Computed values

formula  space group  theory  remark  result
orthorhombic AuSn intermetallic  Cmcm  AM05  doubtful: it includes the strain energy of another functional's geometry  total energy with respect to the P63/mmc structure 33.83 meV per atom
rhombohedral V₄Mo intermetallic  R-3m  PET-OMAD-S (machine-learned potential)  without LO-TO splitting  highest optical phonon frequency at Γ 255 cm-1